Calculated properties

A neutral vacant O site (site 3 of 5) in SrPb$_{3}$Ti$_{4}$O$_{12}$ (Amm2, no. 38) (40-atom supercell, elemental reference states) was studied in HSE (remark: doubtful: it relaxed to a cell whose proportions differ from the given one's by over 8%), where its formation energy equals 5.3 eV.

A neutral vacant Au site (site 2 of 5) in TaAu$_{5}$ (Amm2, no. 38) (supercell of 36 atoms, under tantalum-rich conditions) was studied in r²SCAN, where its formation energy equals 1.0 eV.

A neutral Ir interstitial in La$_{2}$VIr$_{4}$Si$_{3}$ (P$\bar{4}$m2, no. 115) (30-atom supercell, elemental reference states) was studied in GGA-PBEsol, where its formation energy equals 2.7 eV.

Within r²SCAN+rVV10, a neutral O vacancy in Ti5Si3O (P63/mcm) (36-atom cell, from the pure elements) is found to have a formation energy of 5.1 eV.